First-principles data

According to DD-PBE0 on HSE06 geometries, the H$_\text{i}$-Ta$_\text{Hf}$ associate in ordered Hf$_{0.5}$Zr$_{0.5}$O$_2$ (No. 7) (polar orthorhombic phase, Hf and Zr in alternate (001) planes, charge +1, spin 1/2, about C1 symmetry, nucleus: H with 1 O at 0.98 Å, 1 Zr at 2.42 Å and 1 Hf at 2.44 Å, part of the defect, 2.74 Å from the atom with the most spin) (remark: this charge is never the stable one) has an isotropic ¹H HFCC a$_{iso}$ of 2.66 MHz, an electron–nuclear dipolar coupling A$_{dip}$ of ¹H (A∥ = A$_{iso}$ + 2A_dip) of 4.73 MHz and a N↑ − N↓ in the atom's Voronoi cell of 0.021 electrons.